Calculated properties

Within r2SCAN+rVV10//rev-vdW-DF2, loss of H from cyclo[C(CH(CH2)2)CHCC(CH3)(O)CHCH]* to the surface, giving cyclo[C(CH(CH2)2)CCHC(CH3)(O)CCH]* + H*, on Ru(10-15) (remark: not checked against measurements) is found to have a ΔrE for separately adsorbed species of -0.02 eV.